Calculated properties

a-SiO2 with OH coverage of 4.1 nm⁻², Si atom (in C7H9O2Si; bonded to 2 O and C, and to O of the surface) of the adsorbed product of the step O-SiPh(OMe)2* + H2O → O-SiPh(OH)(OMe)* + MeOH (earlier: SiPh(OMe)3 binds at O-H and loses OMe as MeOH), surface coverage 0.69 nm⁻²
functional: PBEsol ΔSCF on r²SCAN+rVV10 geometries
remark: its lab check passed, but had no case like this; one small patch, and a learned potential made the glass; the surface is metastable, as it has a lower form; the product may have lower forms
EB(Si 2p3/2) (adsorbate-free surface E_vac = 0, calibrated to one experimental line): 107.84 eV
Si 2p3/2 binding energy shift relative to the substrate peak: -0.75 eV